r2SCAN+rVV10 predicts that a slab model of the monoclinic Hf0.5Zr0.5O2 (110) surface (P21/c, free-standing, 8 cation layers) (alternating Hf and Zr planes, 5 H2O adsorbed per 38 Å² cell on each surface) (remark: not checked against measurements; some molecules are loosely bound and turn easily; sensitive to the arrangement of H) has a mean bond length of oxygen with 3 cation neighbours on the face of lower vacuum level E_vac of 2.08 Å, an average Bader charge of O bonded to 3 cations at the surface with the lower vacuum level of -1.30 e, an average cation–OH bond length for OH coordinated to 1 cation on the lower-vacuum-level face of 2.12 Å, an average Bader charge of OH bonded to 1 cation on the surface with the lower vacuum level of -0.69 e, an average cation–OH bond length for OH coordinated to 2 cations on the lower-vacuum-level face of 2.18 Å and a mean QTAIM charge of OH bonded to 2 cations at the surface with the lower vacuum energy level of -0.70 e.
r2SCAN+rVV10 gives an isolated slab with 8 metal-atom layers built from bulk Fm-3m HfO2 in the (110) orientation (adsorbate density 3 H2O/36 Å² on each face) (remark: not checked against measurements; the film left that phase as it relaxed, and what it became depends on the search; some molecules are loosely bound and turn easily; sensitive to the arrangement of H) a mean M–(μ_3-O) bond distance on the face with the higher vacuum energy level of 2.06 Å, a mean Bader charge on O atoms coordinated to 3 cations on the higher-vacuum-level face of -1.31 e, a mean bond length of OH with 1 nearest-neighbour cation at the face of higher vacuum energy of 2.00 Å, an average partial charge (Bader) on OH attached to 1 cation on the face where the vacuum level is higher of -0.67 e, a mean bond length of OH with 2 nearest-neighbour cations at the face of higher vacuum energy of 2.17 Å and an average Bader charge of OH bridging 2 cations on the termination with the higher vacuum level of -0.69 e.
r2SCAN+rVV10 predicts that a polar o-phase (Pca21) ZrO2 (111) film with 5 layers of metal ions and vacuum on both sides (c as the polar axis, uptake of 2 H2O per surface plus transfer of 1 H⁺ from the positive to the negative surface, cell area 46 Å²) (remark: not checked against measurements) has a mean bond distance from O to its 3 nearest-neighbor cations at the surface the polarization points toward of 2.17 Å, a mean Bader charge q_B of μ_3-O at the surface on the positive side of the polarization of -1.32 e, a mean bond distance from O to its 4 nearest-neighbor cations at the surface the polarization points toward of 2.19 Å, a mean Bader charge q_B of μ_4-O at the surface on the positive side of the polarization of -1.34 e, a mean bond length ⟨d⟩ between OH and its 2 cation neighbours on the face with positive bound charge of 2.25 Å and a mean net charge from Bader analysis of OH with 2 cation neighbours on the polarisation's positive face of -0.71 e.
r2SCAN+rVV10 gives a free-standing fluorite-type CeO2 (Fm-3m) nanosheet with (110) faces and 4 cation layers (clean surface) (remark: not checked against measurements) an average bond length of 3-fold coordinated surface O of 2.30 Å and a Bader partial charge averaged over surface oxygen atoms bridging 3 cations of -1.16 e.